{"compound": "ZrNb3CN3", "space_group": "P3m1", "system": "(11-20)-oriented surface, slab thickness = 6.1 Å", "method": "GGA-PBEsol", "surface energy [J m⁻²]": 2.95}
{"compound": "Sr3Mg4Y", "space_group": "P4/mmm", "system": "neutral point defect Mg_Sr (next to 8 Mg, 5 Sr and 1 Y), 32-atom host supercell, chemical potentials taken from the elemental phases", "method": "SCAN+rVV10", "remark": "doubtful: it includes the strain energy of another functional's geometry", "energy of formation [eV]": 0.47}